Calculated properties

V2MoTiN4 (P-6m2), with the lattice vectors of V2MoCrN4 by MACE-MPA-0 (machine-learned potential) => bulk modulus B 425 GPa
MnFe (Cmmm) by PET-OMat-S (machine-learned potential) => bulk modulus B 161 GPa
Cu2Sn3Pb (Pn-3m) by DFT (LDA) => bulk modulus B 83 GPa
Sr2BiI (Imma) by SevenNet-0 (machine-learned potential) => bulk modulus B 32 GPa
Ag5Au2 (I4/mmm) by DFT-r2SCAN => bulk modulus B 115 GPa
Mg2Hg2ZnSe5 (Imm2), with the lattice vectors of Mg2Cd2ZnSe5 by DFT-PBEsol => bulk modulus B 55 GPa
Si3CoPt4 (C2/m) by PET-OMat-S (machine-learned potential) => bulk modulus B 165 GPa
Ba2AsBr (R-3m) by DFT-HSE06 => bulk modulus B 26 GPa
SrMg2InGe (I4mm) by PET-OMat-S (machine-learned potential) => bulk modulus B 38 GPa
MgLi2SiS4 (I-42m) by DFT-r2SCAN => bulk modulus B 47 GPa
PtCd3 (I4/mmm) by PET-OMat-S (machine-learned potential) => bulk modulus B 90 GPa
CsKGe2P2 (P3m1) by DFT-PBEsol => bulk modulus B 38 GPa
Zn3Se2Te (I-4m2) by PET-MAD-S 1.6 (machine-learned potential) => bulk modulus B 55 GPa
C6H8FNS2 (P41) by SevenNet-0+D3(BJ) (machine-learned potential) => bulk modulus B 11 GPa
Co2Pd2Pt3 (Imm2) by EAM (force field) => bulk modulus B 261 GPa
CdInAsS (R3m) by DFT-r2SCAN => bulk modulus B 59 GPa